Simulation summary

crystal & space group & functional & remark & ΔH_mix relative to CdSc₂O₄ (R3m) and ZnSc₂O₄ (R3m) [meV per atom] \\
\hline
ZnCdSc4O8 & R3m & GGA-PBEsol & doubtful: the cell and its end members may not have kept one structure & 31.47 \\